Simulation summary

## CuSn$_4$ [Ccce, orthorhombic]
GGA-PBEsol results
formation energy: -0.03 eV per atom

## Y2Se3, sheet
GGA-PBEsol results
formation energy: -1.82 eV per atom